With HSE, we obtain for Al$_{2}$GaPO$_{7}$ in Cm (remark: doubtful: it includes the strain energy of another functional's geometry) an enthalpy of mixing ΔH$_{mix}$ from the R3m end members Al$_{3}$PO$_{7}$ and Ga$_{3}$PO$_{7}$ of 2.761 meV atom⁻¹.
Calculations on Sr$_{2}$AuP in Fm$\bar{3}$m with GGA-PBEsol yield an enthalpy of formation of -0.89 eV/atom.